Computed values

## orthorhombic perovskite sodium metaantimonate, at 600 K
r2SCAN results
phonon thermal conductivity (κph): 4.2 W/m·K
monoisotopic lattice thermal conductivity: 4.2 W/m·K
phonon thermal conductivity for a grain size of 100 nm: 3.6 W/m·K
thermal diffusivity of the lattice: 1.2 mm²/s
isochoric heat capacity Cv: 3.40 MJ/(m³ K)
heat-capacity-weighted phonon–phonon linewidth in per cent of frequency: 4.0

## ScZr3F15 (R-3c), at 600 K
r2SCAN results
κL,a: 1.9 W/m·K
lattice thermal conductivity along the b axis: 1.9 W/m·K
κL,c: 2.5 W/m·K

## Rb3P6N11 (P4132), at 300 K
r2SCAN results
phonon thermal conductivity (κph): 2.5 W/m·K
monoisotopic lattice thermal conductivity: 2.5 W/m·K
phonon thermal conductivity for a grain size of 100 nm: 1.9 W/m·K
thermal diffusivity of the lattice: 1.5 mm²/s
isochoric heat capacity Cv: 1.70 MJ/(m³ K)
heat-capacity-weighted phonon–phonon linewidth in per cent of frequency: 0.90

## Dy3GaO6 (Cmc21), at 600 K
r2SCAN results
κL,a: 2.9 W/m·K
lattice thermal conductivity along the b axis: 2.5 W/m·K
κL,c: 3.6 W/m·K

## Ga2Se2S (I41md), at 600 K
r2SCAN+rVV10 results
κL,a: 1.3 W/m·K
lattice thermal conductivity along the b axis: 1.3 W/m·K
κL,c: 1.0 W/m·K

## Ir3Sn7 (Im-3m), at 600 K
r2SCAN results
remark: metallic, and in good metals electrons carry most of the heat; the lattice part leaves out scattering by electrons, so may be too high
phonon thermal conductivity (κph): 2.1 W/m·K
monoisotopic lattice thermal conductivity: 2.1 W/m·K
phonon thermal conductivity for a grain size of 100 nm: 1.6 W/m·K
thermal diffusivity of the lattice: 1.1 mm²/s
isochoric heat capacity Cv: 1.96 MJ/(m³ K)
heat-capacity-weighted phonon–phonon linewidth in per cent of frequency: 2.6

## fairfieldite (Ca2Mn(PO4)2·2H2O), at 300 K
r2SCAN+U results
phonon thermal conductivity (κph): 3.4 W/m·K
monoisotopic lattice thermal conductivity: 3.4 W/m·K
phonon thermal conductivity for a grain size of 100 nm: 2.8 W/m·K
thermal diffusivity of the lattice: 1.4 mm²/s
isochoric heat capacity Cv: 2.43 MJ/(m³ K)
heat-capacity-weighted phonon–phonon linewidth in per cent of frequency: 2.9

## NaZnF3 (Pnma), at 300 K
r2SCAN results
κL,a: 2.2 W/m·K
lattice thermal conductivity along the b axis: 2.5 W/m·K
κL,c: 2.3 W/m·K